Calculated properties

Within r2SCAN+rVV10, Ba3Pd2Bi4 (C2/m) is found to have a nearest neighbours (Pd–Bi) of 2.79 Å, a nearest neighbours (Ba–Pd) of 3.15 Å and a nearest neighbours (Ba–Bi) of 3.57 Å.

Within r2SCAN shifted to the HSE06 gap, YCoH4 (Cmcm) is found to have a refractive index at long wavelengths of 2.91, an electronic permittivity of 8.44, a refractive index at 589 nm of 3.44, a birefringence at long wavelengths of 0.069, a birefringence at 589 nm of 0.363 and an onset of direct absorption at 1 per μm of 2.08 eV.

KPBr4 (P2_1/c) was studied in r2SCAN+rVV10, where its mean Bader basin volume (K) equals 22.3 Å³, its mean Bader basin volume (P) equals 17.7 Å³ and its mean Bader basin volume (Br) equals 38.1 Å³.

Within DFT-r2SCAN, Ca3NiCu2 (Pnma) is found to have a mean Bader basin volume (Ca) of 16.3 Å³, a mean Bader basin volume (Ni) of 24.0 Å³ and a mean Bader basin volume (Cu) of 33.3 Å³.

Within DFT-HSE06, MnFeSi (P3m1) is found to have a computed band gap of 0.00 eV.

Tl4CePm3S8 (R-3m) was studied in r2SCAN+rVV10, where its mean electron mass equals 4.30 m_e.

Within DFT-r2SCAN, Tutton salt Rb2Mg(SO4)2·6H2O is found to have a mean Bader charge (Rb) of 0.91 e, a mean Bader charge (Mg) of 1.78 e, a mean Bader charge (H) of 0.64 e, a mean Bader charge (S) of 4.06 e and a mean Bader charge (O) of -1.39 e.

Ba2RhGa (R3m) was studied in r2SCAN+rVV10, where its interband ε2 (3 eV) equals 8.8 and its interband ε2 (5 eV) equals 1.8.

Within DFT-r2SCAN, Au3InGa2 (P2_1/m) is found to have a width of hyperbolic range of 0.00 eV and a mean interband ε2 from 800 to 2500 nm of 52.

YMn2PaO8 (C2) was studied in r2SCAN+U, where its mean Bader charge (Y) equals 2.27 e, its mean Bader charge (Mn) equals 2.01 e, its mean Bader charge (Pa) equals 3.00 e and its mean Bader charge (O) equals -1.16 e.

Within DFT-r2SCAN, Pd8CuTe2 (Immm) is found to have an energy of formation of -0.20 eV/atom.

Within r2SCAN+U+rVV10, FeAmI6 (C2/m) is found to have a states at the Fermi level per eV per atom of its element (Fe 3d) of 0.11, a states at the Fermi level per eV per atom of its element (Am 6d) of 0.014, a states at the Fermi level per eV per atom of its element (Am 5f) of 1.62 and a states at the Fermi level per eV per atom of its element (I 5p) of 0.38.

Within r2SCAN+rVV10, Y8Si3AsTe3 (R-3m) is found to have a nearest neighbours (Y–Si) of 2.85 Å, a nearest neighbours (Y–As) of 2.91 Å and a nearest neighbours (Y–Te) of 3.11 Å.

ScNpCl6 (C2/m) was studied in r2SCAN+rVV10, where its sizes of spin moments (with spin-orbit coupling, Np) equals 3.53 μB and its net spin moment (with spin-orbit coupling) equals 3.88 μB per formula unit.

Ag2HgF5 (C2/c) was studied in DFT-r2SCAN, where its states at Fermi level with spin-orbit coupling equals 0.11 per eV per atom.

Rb4HgF7 (C2/m) was studied in DFT-r2SCAN, where its largest spin moment within a sphere equals 0.32 μB.

Within DFT-r2SCAN, Na2SrMg(PO4)2 (P2_1/c) is found to have an energy of formation of -2.81 eV/atom.

Ba2InGa4Sn3 (P-4m2) was studied in DFT-r2SCAN, where its density equals 6.27 g/cm³.

Within r2SCAN+rVV10, MgAgBi (R3m) is found to have a mean Bader basin volume (Mg) of 6.9 Å³, a mean Bader basin volume (Ag) of 26.7 Å³ and a mean Bader basin volume (Bi) of 39.4 Å³.

Within DFT-r2SCAN, Ca2TeO5 (C2/c) is found to have a gap slope with pressure of 42.4 meV/GPa, a computed gap slope with log volume of -4.62 eV, a computed least direct gap slope with log volume of -4.44 eV and a hydrostatic bulk modulus of 109 GPa.

Within DFT-r2SCAN, HfTi2NiPd3As4 (Pm) is found to have a plasma frequency of 0.78 eV, a rms Fermi velocity of 1.68 ×10⁵ m/s, a resistivity times mean free path of 150 ×10⁻¹⁶ Ω m², a lowest plasma frequency of 0.48 eV, a highest plasma frequency of 1.03 eV and a resistivity times mean free path along best axis of 85.4 ×10⁻¹⁶ Ω m².

Within r2SCAN+rVV10, La6CSe5 (C2/m) is found to have a colour CIELAB (L*) of 47, a colour CIELAB (a*) of 2, a colour CIELAB (b*) of -3 and a colour CIELAB (C*) of 3.

Within r2SCAN shifted to the HSE06 gap, Cs2Zn2Si8O19 (C2) is found to have a refractive index at 589 nm (at 37° from a) of 1.59, a refractive index at 589 nm (along b) of 1.59 and a refractive index at 589 nm (at 20° from c) of 1.60.

HCl phase III was studied in r2SCAN+rVV10, where its quadrupole coupling size (Cl) equals 55.1 MHz and its highest NQR line (Cl) equals 27.7 MHz.